| Formula | System | Theory | Remark | NQCC C_Q for ¹⁷O [MHz] |
|---|---|---|---|---|
| amorphous InGaZnO4 (a-InGaZnO4) | O atom (bonded to 1 Ga and 3 Zn; 2.89 Å from the defect) at an O vacancy holding two H (charge +2; as one H on metal and a hydroxyl; the missing O was bonded to 3 In and 1 Ga; nearest metals In at 2.1 Å, In at 2.2 Å, Ga at 2.3 Å, In at 2.4 Å and Ga at 3.4 Å) | LAK on r2SCAN geometries | such values missed their lab check; a learned potential made the glass; the sign means little, as η is near 1 | 3.92 |